Calculated properties

HSE06 gives bismuth oxysulfide (Bi₂O₂S) (Pnnm, no. 58) ([001] axis strained uniaxially by +1%) a longest distance from S to its first shell of neighbours of 3.904 Å. PBEsol predicts that AgMg₂Pt (Cmmm, no. 65) (remark: doubtful: it relaxed to a cell whose proportions differ from the given one's by over 8%) has a lowest optical phonon at the zone centre (negative if imaginary) of 11.08 cm⁻¹. BEEF-vdW predicts that NbO₆ScSr₂ (Fm3̄m, no. 225) (in the unit cell of Ba₂ScNbO₆) has a calculated smallest direct gap of 2.699 eV. r2SCAN gives Ca2Au (I4/mmm) a Drude plasma energy (mean over directions) of 4.871 eV, a Drude plasma energy (in the basal plane) of 4.881 eV, a Drude plasma energy (along c) of 4.851 eV, a resistivity times mean free path, ρλ (mean over directions) of 14.54 10⁻¹⁶ Ω m², a resistivity times mean free path, ρλ (in the basal plane) of 14.29 10⁻¹⁶ Ω m² and a resistivity times mean free path, ρλ (along c) of 15.06 10⁻¹⁶ Ω m². r2SCAN gives Cs3RbI4 (Cmmm) a density of 3.614 g/cm³, a mean distance to the nearest neighbour of 3.811 Å, a lattice constant a of 10.89 Å, a lattice constant b of 15.39 Å, a lattice constant c of 5.438 Å and a mean distance from the I site to its 6 nearest neighbours of 3.848 Å. rev-vdW-DF2 predicts that AlAsBN (R3m, no. 160) has a density of states within about 0.2 eV of the Fermi level of 0.175 states/eV per atom. PET-OMat-S (machine-learned potential) gives As₂BiSc₆Se₃ (C2/m, no. 12) a bulk modulus of 76 GPa. r2SCAN predicts that Ba₃Hf₂S₈Sr (C2, no. 5) has a density of 4.349 g/cm³, a mean distance to the nearest neighbour of 2.575 Å, a lattice constant a of 11.06 Å, a lattice constant b of 7.780 Å, a lattice constant c of 9.880 Å and a β of the conventional cell of 91.61 °.